Computed values

Task: estimate the r2SCAN with HSE06 band edges + a polaron self-interaction correction result for the point defect C_Zr in HZO (P2₁) (chemically ordered alloy, growth conditions giving the lowest formation energy, Δμ(C) = -1.89 eV, Δμ(Zr) = -9.04 eV with respect to elemental C and Zr) (remark: not checked against measurements).
Answer: defect formation energy at the valence band maximum (q = +1) 1.12 eV